First-principles data

According to DD-PBE0 on HSE06 geometries, a silicon–carbon divacancy (V_Si–V_C) in 3C-SiC (3C polytype, charge -1, spin 1/2, about Cs symmetry, nucleus: Si with 4 C at 1.88 to 1.89 Å, 4.63 Å from the atom with the most spin, mean of 2 alike) (remark: the isotropic part lacks core polarization) has an isotropic hyperfine interaction with the ²⁹Si nucleus of -5.69 MHz and an anisotropic HF interaction constant b for ²⁹Si (defined by A∥ = a + 2b) of -1.13 MHz.

At the transition-state theory on optB88-vdW//r2SCAN+rVV10 level, 1-hexene adsorbed on Cu(111) (clean surface) (0.88 nm² cell, gas at 10 Pa) (remark: not checked against measurements) shows a log₁₀ of the equilibrium fractional surface coverage of the undissociated molecule at 250 °C, reactions excluded of -6.4.

At the PBE0-D3(BJ) on r2SCAN+rVV10 geometries level, the reaction Si-N + H2 → Si-H + H-N of one molecule with one Si-N bond in a-SiN:H with 20 at.% H (Si44N62H26 model) (at one 1.71 Å bond picked as typical, with the attacked Si bonded to 4 N, and the leaving N to 3 Si at angles of 111° and 131° to the bond) (remark: the glass is a bond-switching model) shows a calculated Eg(Γ) before the molecule arrives of 6.01 eV and a calculated Γ-point electronic gap of the cell in the initial state (molecule in place, not yet reacted) of 6.03 eV.

According to r2SCAN, Lu,Nb-codoped polar orthorhombic ZrO2 (Pca2₁) with 6.25% Lu and 6.25% Nb on the cation sites (stress-free, one quasi-random Zr28Lu2Nb2O64 cell) (remark: not checked against measurements) has a Hill-averaged bulk modulus of 197 GPa and a polycrystalline shear modulus in the Hill approximation of 104 GPa.